Crystal & Space group & System & Functional & Remark & Result \\
\hline
PbGeMo$_2$Te$_6$ & R3 & ε$_{biax}$ = +3% in the (0001) plane, all other strains zero & rev-vdW-DF2 & - & density of states N(E) averaged over approximately E$_F$ ± 0.2 eV 0.450 states/eV per atom; degree of spin polarisation around E$_F$ 80.19 %; maximum local spin moment 1.910 μB; strain energy 16.21 meV per atom; average in-plane normal stress (+ tensile, − compressive) 2.810 GPa \\
AlInB$_2$N$_4$ & P3m1 & constrained to the GaAlB$_2$N$_4$ lattice & r²SCAN+rVV10 & - & density of states N(E) averaged over approximately E$_F$ ± 0.2 eV 0.039 states/eV per atom \\
Pt$_2$ZrLi & Fm$\bar{3}$m & - & PW91 & - & density of states N(E) averaged over approximately E$_F$ ± 0.2 eV 0.490 states/eV per atom; Fermi-surface average of v$_F$ 7.313 10⁵ m/s \\
RhHfSi & P$\bar{6}$2m & - & LAK & - & density of states N(E) averaged over approximately E$_F$ ± 0.2 eV 0.503 states/eV per atom \\
VNiAs$_2$ & Pmn2$_1$ & under uniaxial strain of +1.6% in the [100] direction & DFT (r2SCAN) & - & density of states N(E) averaged over approximately E$_F$ ± 0.2 eV 0.358 states/eV per atom; degree of spin polarisation around E$_F$ -51.09 %; maximum local spin moment 1.195 μB \\
Mo$_2$TaB$_6$ & P6/mmm & [11$\bar{2}$0]–[1$\bar{1}$00] shear strain: +4.5% & DFT (PBEsol) & - & density of states N(E) averaged over approximately E$_F$ ± 0.2 eV 0.472 states/eV per atom; shearing stress 9.894 GPa \\
NaCl-type PaN & - & - & DFT (PBEsol) & - & density of states N(E) averaged over approximately E$_F$ ± 0.2 eV 0.627 states/eV per atom; polycrystalline shear modulus in the Voigt-Reuss-Hill approximation 95.43 GPa; polycrystalline Young's modulus (Hill) 252.9 GPa; second-order elastic constant C$_{11}$ 465.9 GPa; second-order elastic constant C$_{12}$ 128.7 GPa; second-order elastic constant C$_{44}$ 63.94 GPa \\
OsZn$_4$N$_4$ & P$\bar{4}$3m & - & DFT (PBEsol) & - & density of states N(E) averaged over approximately E$_F$ ± 0.2 eV 0.313 states/eV per atom \\
VTiO$_4$ & - & 2D form, +1.5% in-plane uniaxial strain perpendicular to the shortest lattice vector & DFT (PBE) & - & density of states N(E) averaged over approximately E$_F$ ± 0.2 eV 0.535 states/eV per atom; degree of spin polarisation around E$_F$ 100 %; maximum local spin moment 0.978 μB; strain energy 1.713 meV per atom; σ$_{2D}$ (uniaxial, tensile positive) 1.823 N/m \\
SnSiC$_2$ & Pmm2 & - & DFT (r2SCAN) & - & density of states N(E) averaged over approximately E$_F$ ± 0.2 eV 0.319 states/eV per atom \\
CrFe3O6 & R3 & - & vdW-DF-cx & - & density of states N(E) averaged over approximately E$_F$ ± 0.2 eV 0.629 states/eV per atom; degree of spin polarisation around E$_F$ -7.88 %; maximum local spin moment 3.615 μB \\
WHfO$_4$ & Cmmm & uniaxial [001] strain of -3%, laterally clamped & DFT (PBE) & - & density of states N(E) averaged over approximately E$_F$ ± 0.2 eV 0.662 states/eV per atom; strain energy 11.79 meV per atom; uniaxial stress (tension positive) -10.45 GPa \\
hcp Pd & - & - & DFT (LDA) & - & density of states N(E) averaged over approximately E$_F$ ± 0.2 eV 2.292 states/eV per atom; Fermi-surface average of v$_F$ 2.580 10⁵ m/s \\
RuRb$_2$F$_6$ & P$\bar{3}$m1 & - & DFT (PBE) & - & density of states N(E) averaged over approximately E$_F$ ± 0.2 eV 0.739 states/eV per atom; degree of spin polarisation around E$_F$ -100 %; maximum local spin moment 1.149 μB \\
BAlSb2 & R3m & +1% biaxial strain in the (0001) plane, other dimensions held & DFT (r2SCAN) & doubtful: the average over energy may be far from the value at the Fermi level itself, and can even change the other way & density of states N(E) averaged over approximately E$_F$ ± 0.2 eV 0.017 states/eV per atom \\
ReWS$_3$Se & P3m1 & - & DFT (LDA) & - & density of states N(E) averaged over approximately E$_F$ ± 0.2 eV 0.548 states/eV per atom; degree of spin polarisation around E$_F$ 5.41 %; maximum local spin moment 0.325 μB \\
Re$_3$B & Cmcm & -1% equibiaxial strain in (001) & DFT (PBEsol) & - & density of states N(E) averaged over approximately E$_F$ ± 0.2 eV 0.562 states/eV per atom; strain energy 4.578 meV per atom; average in-plane normal stress (+ tensile, − compressive) -6.125 GPa \\
TiS$_2$ & P$\bar{3}$m1 & -3% equibiaxial strain in (0001) & PBE+D3(BJ) & - & density of states N(E) averaged over approximately E$_F$ ± 0.2 eV 0.230 states/eV per atom; Fermi-surface average of v$_F$ 4.202 10⁵ m/s; strain energy 19.19 meV per atom; average in-plane normal stress (+ tensile, − compressive) -5.611 GPa \\
TaMo & Cmmm & +2.25% biaxial strain in the (100) plane & DFT (r2SCAN) & - & density of states N(E) averaged over approximately E$_F$ ± 0.2 eV 0.729 states/eV per atom; Fermi-surface average of v$_F$ 6.446 10⁵ m/s \\
rock-salt ScN & Fm-3m & - & DFT (LDA) & - & density of states N(E) averaged over approximately E$_F$ ± 0.2 eV 0.031 states/eV per atom; polycrystalline shear modulus in the Voigt-Reuss-Hill approximation 177.3 GPa; polycrystalline Young's modulus (Hill) 421.1 GPa; second-order elastic constant C$_{11}$ 466.6 GPa; second-order elastic constant C$_{12}$ 103.4 GPa; second-order elastic constant C$_{44}$ 174.6 GPa \\
Na$_6$CO & P$\bar{6}$m2 & - & PBE+D3(BJ) & - & density of states N(E) averaged over approximately E$_F$ ± 0.2 eV 0.306 states/eV per atom \\
TiHfSe$_2$Te$_2$ & P3m1 & - & r²SCAN+rVV10 & - & density of states N(E) averaged over approximately E$_F$ ± 0.2 eV 0.271 states/eV per atom \\
Y2Ni3PCl & R3m & -1% uniaxial strain along [0001] & DFT (LDA) & - & density of states N(E) averaged over approximately E$_F$ ± 0.2 eV 0.518 states/eV per atom \\
C54 TiGe$_2$ & Fddd & - & TPSS & - & density of states N(E) averaged over approximately E$_F$ ± 0.2 eV 0.351 states/eV per atom \\
ZrSi$_4$C$_3$Ge$_2$ & R3m & at p = 8 GPa & DFT (LDA) & - & density of states N(E) averaged over approximately E$_F$ ± 0.2 eV 0.242 states/eV per atom \\
Pt$_3$Ag & Pm$\bar{3}$m & constrained to the AgAl$_3$ lattice & r²SCAN+rVV10 & - & density of states N(E) averaged over approximately E$_F$ ± 0.2 eV 0.919 states/eV per atom \\
Hg$_3$Sb & Pmmm & - & DFT (r2SCAN) & - & density of states N(E) averaged over approximately E$_F$ ± 0.2 eV 0.344 states/eV per atom; Fermi-surface average of v$_F$ 11.41 10⁵ m/s \\
PtCo$_2$Si$_6$ & Immm & - & DFT (r2SCAN) & - & density of states N(E) averaged over approximately E$_F$ ± 0.2 eV 0.271 states/eV per atom \\
ω-Ti & - & - & DFT (r2SCAN) & - & density of states N(E) averaged over approximately E$_F$ ± 0.2 eV 0.794 states/eV per atom; Fermi-surface average of v$_F$ 2.255 10⁵ m/s \\
GeSc$_2$Te$_4$ & R$\bar{3}$m & - & rev-vdW-DF2 & - & density of states N(E) averaged over approximately E$_F$ ± 0.2 eV 1.032 states/eV per atom \\
NiCoFe$_2$B$_4$ & Pm & +1% equibiaxial strain in (010) & DFT (PBEsol) & - & density of states N(E) averaged over approximately E$_F$ ± 0.2 eV 0.465 states/eV per atom; degree of spin polarisation around E$_F$ -51.58 %; maximum local spin moment 0.741 μB; strain energy 1.739 meV per atom; average in-plane normal stress (+ tensile, − compressive) 3.979 GPa \\
AgTi$_3$ & Pm$\bar{3}$m & -2% equibiaxial strain in (001) & DFT (PBEsol) & - & density of states N(E) averaged over approximately E$_F$ ± 0.2 eV 1.835 states/eV per atom; Fermi-surface average of v$_F$ 1.590 10⁵ m/s \\